Simulation summary

ScZrRuCu [P4mm] / r2SCAN / ε″ (interband, 0.5 eV) 15 / ε″ (interband, 0.75 eV) 19 / ε″ (interband, 1 eV) 25 / ε″ (interband, 1.25 eV) 23 / ε″ (interband, 1.5 eV) 23 / ε″ (interband, 2 eV) 18
Th(AsO₄)Cl [C2/m] / r2SCAN / Pugh's ratio B/G 3.30 / longitudinal wave speed cL 4.84 km s⁻¹ / transverse elastic wave velocity vt 2.25 km s⁻¹ / mean sound velocity vm 2.53 km s⁻¹ / T_Debye 292 K / minimum lattice thermal conductivity 0.78 W m-1 K-1
Nb₃GaN [Cmcm] / r2SCAN (remark: metallic, and in good metals electrons carry most of the heat) / Pugh's ratio B/G 2.17 / longitudinal wave speed cL 6.54 km s⁻¹ / transverse elastic wave velocity vt 3.49 km s⁻¹ / mean sound velocity vm 3.90 km s⁻¹ / T_Debye 476 K / minimum lattice thermal conductivity 1.3 W m-1 K-1
Pd₈Cu₂Sn [C2/m] / r2SCAN / ΔEf -0.2 eV atom⁻¹